Task: estimate the HSE06 result for the (Fe(Ga) + Be(i)) complex in gallium nitride (charge +2, spin 5/2, about Cs symmetry, nucleus: Ga with 4 N at 1.94 to 1.96 Å, 3.22 Å from the atom with the most spin, mean of 2 alike) (remark: the isotropic part lacks core polarization).
Answer: ⁶⁹Ga principal hyperfine coupling constant (smallest in magnitude) 3.63 MHz, intermediate-magnitude principal value of the ⁶⁹Ga hyperfine tensor 4.33 MHz and ⁶⁹Ga A-tensor eigenvalue of largest magnitude 7.10 MHz